According to MACE-MPA-0 (machine-learned potential), FeCo₃Ni₃ (space group #160) has a ΔE_f of 0.0 eV per atom.

According to r2SCAN meta-GGA, selenium at the sulfur position (Se_S) (next to 3 Hg and 1 Zn) in ordered Hg₀.₂₅Zn₀.₇₅S₀.₇₅Te₀.₂₅ (space group #156) (1 out of 12) has a calculated widest DOS gap near the Fermi level E_F of 0.267 eV and a calculated E_gap (HOMO-LUMO) of 0.267 eV.

According to rVV10, Tl2ReBr6 (space group C2/m) (remark: not the ground state) has a calculated widest DOS gap near the Fermi level E_F of 0.502 eV and a calculated E_gap (HOMO-LUMO) of 0.502 eV.

According to r2SCAN+SOC, Hg substituting for Au in Au2Cu13 (space group P-1) (1 in 4) has a DOS within ~0.4 eV of E_F of 0.286 states/eV per atom.

According to HSE06 hybrid DFT, a neutral titanium antisite on the niobium site (Ti_Nb) in TiNbGaC (space group #186) (32-atom simulation cell) has a DOS within ~0.4 eV of E_F of 0.255 states/eV per atom.

According to HISS+SOC, IrPtSi (space group #216) has a DOS within ~0.2 eV of E_F of 0.230 states/eV per atom and a Fermi velocity averaged over the Fermi surface of 12.55 10⁵ m/s.

According to HSE06 hybrid DFT, a (110)-oriented surface of Cu₂HgSiS₂Se₂ (space group #42) (5.6 Å thick layer) has an EA of 4.5 eV.

According to HSE06 hybrid DFT, a (100)-oriented surface of thallium gallium selenide (TlGaSe₂) (space group #140) (8.0 Å thick layer) has an IP of 6.4 eV.

At the optB88-vdW level, CaPt₃Al₂ (space group #191) (remark: doubtful: it includes the strain energy of another functional's geometry) shows a ΔE_f of -1.1 eV per atom.

According to HSE06 hybrid DFT, arsenic at the nitrogen position (As_N) in HfNH (space group #216) (7.69% As substitution) has a calculated widest DOS gap near the Fermi level E_F of 2.353 eV and a calculated E_gap (HOMO-LUMO) of 2.353 eV.

According to MS0, Mo5S3Se7 (space group Cm) has a calculated min. direct gap of 1.475 eV.

At the HSE06 hybrid DFT level, a neutral platinum vacancy (V_Pt) (site 5 of 5) in ScPt₁₂Sn₃ (space group #123) (32-atom simulation cell) shows a DOS within ~0.4 eV of E_F of 0.355 states/eV per atom.